BaRu₂SbP (I4mm, No. 107); HSE06; lowest optical phonon at the zone centre (negative if imaginary) 80.57 cm⁻¹
YAgO₃ (R3̄c, No. 167); PBEsol; lowest optical phonon at the zone centre (negative if imaginary) -143.9 cm⁻¹; refractive index at 589 nm 2.036; refractive index at 193 nm 2.206; extinction coefficient at 193 nm 1.241